Crystal; Symmetry; System; Functional; Remark; Result
NiSi3P4; #42; Tl(Si) (site 2 of 2), +0.75% biaxial strain in the (110) plane, 1/12 doping; DFT-r2SCAN; -; calculated gap between filled and empty levels 0.000 eV
BiSnSbTe4; #160; freestanding sheet, 2-layer-thick film; DFT-HSE06; -; calculated smallest direct gap 0.703 eV
BiSb3Se3Te3; -; neutral Se-on-Sb antisite (next to 1 Se and 5 Te) in a sheet, 20-atom cell; DFT-PBEsol; doubtful; work function 5.39 eV
GaTi2As3; #187; Ti(Ga) (q = 0), pure-element reservoirs, 24-atom supercell; MS2; doubtful: it includes the strain energy of another functional's geometry; defect formation energy -1.86 eV
CsAuBr3 perovskite; I4/mmm; (100) surface, 4.0 Å film; PET-OMat-S (machine-learned potential); -; surface energy 0.08 J/m²
GaBP2; #160; -; DFT-PBEsol; -; volume 15.6 Å³ per atom
AlNaAsI; #69; -; HSE06@PBE; -; calculated smallest direct gap 2.085 eV
SnSi7Ge8; F-43m; -; DFT (LDA); -; "shear modulus (Hill average) 54.35 GPa; Young's modulus (Hill average) 132.9 GPa; elastic constant C11 133.8 GPa; elastic constant C12 52.83 GPa; elastic constant C44 66.20 GPa; Poisson's ratio (Hill average) 0.223"
ScInGa2O6; P-3m1; -; DFT-PBEsol; -; bulk modulus 193 GPa
ordered In0.5Ga0.5S; #186; freestanding sheet, 1 ML; PBE+D3(BJ); -; cleavage energy 0.29 J/m²
ordered Ga0.5Al0.5N; #31; (100)-oriented surface, 6.3 Å thick; DFT (LDA); -; electron affinity 3.96 eV
osbornite (titanium nitride); -; (001)-oriented surface, 4.3 Å thick; DFT (LDA); -; density of states within about 0.2 eV of the Fermi level 0.571 states/eV per atom
ordered Hf0.5Zr0.5O2; #119; -; DFT-PBE; -; "lattice constant a 4.018 Å; lattice constant c 10.68 Å; density 6.428 g/cm³; mean distance to the nearest neighbour 2.075 Å; shortest distance between two atoms 2.070 Å"
AgCuS; Cmcm; Ni substituting for Cu, 1 in 8; DFT-PBE; -; "lattice constant a 3.877 Å; lattice constant b 6.866 Å; lattice constant c 8.586 Å; mean distance from the doped site to its 3 nearest neighbours 2.215 Å; change in volume per atom -0.667 %"
MgAg3; -; (100) film, about 8 Å thick, with Cd for the outermost Mg; revPBE; doubtful; density of states within about 0.2 eV of the Fermi level 0.320 states/eV per atom
Pt3Zn; -; (111) film, about 9 Å thick, with Li for the outermost Zn; DFT-r2SCAN; -; density of states within about 0.2 eV of the Fermi level 0.922 states/eV per atom